First-principles data

CuTe in P-3m1 by r2SCAN+rVV10 => calculated band gap 0.00 eV
hexagonal Mg6 Rh1 Sb2 in P$\bar{6}$2m by r2SCAN meta-GGA => states at the Fermi level per eV per atom of its element (Rh 4d) 0.20, states at the Fermi level per eV per atom of its element (Sb 5s) 0.020, states at the Fermi level per eV per atom of its element (Sb 5p) 0.47